Compound	Symmetry	Method	Remark	Result
cubic YAg3Pd4O12	#204	r2SCAN	-	absorption of a small sphere in water (400 to 700 nm) 17 μm²/μm³; absorption of a small sphere in water (700 to 1350 nm) 9.7 μm²/μm³
tetragonal Zn5In	#123	r2SCAN	elastically unstable	elastic constant (C11) 85.2 GPa; elastic constant (C12) 79.9 GPa; elastic constant (C13) 52.2 GPa; elastic constant (C33) 104 GPa; elastic constant (C44) -10.2 GPa; elastic constant (C66) 50.2 GPa
tetragonal Ni2CoGe	#123	r2SCAN	-	states at the Fermi level per eV per atom of its element (Ni 3d) 0.43; states at the Fermi level per eV per atom of its element (Co 3d) 0.47; states at the Fermi level per eV per atom of its element (Ge 4s) 0.018; states at the Fermi level per eV per atom of its element (Ge 4p) 0.15
TcPO5	C2/c	HSE06	-	calculated least direct gap 1.27 eV
monoclinic LiTl3Pu2S6	#12	r²SCAN+rVV10	-	largest spin moment within a sphere 4.03 μB
orthorhombic C4H3BF2LiNO4	#62	r²SCAN+rVV10	-	electron mass (along b) 13 m_e; electron mass (along a) 13 m_e
tetragonal Y12Fe3In2	#139	r2SCAN	-	electrons per atom (filled shells, In 5p) 2.7; band centre from the Fermi level (filled shells, In 5p) -1.53 eV
monoclinic KIn5S8	#12	r2SCAN	-	electron density of states mass 0.20 m_e; effective density of conduction states at 300 K 2.2e+18 per cm³; distance to the next conduction band 0.69 eV; hole mass 1.3 m_e; hole density of states mass 3.9 m_e; effective density of valence states at 300 K 1.9e+20 per cm³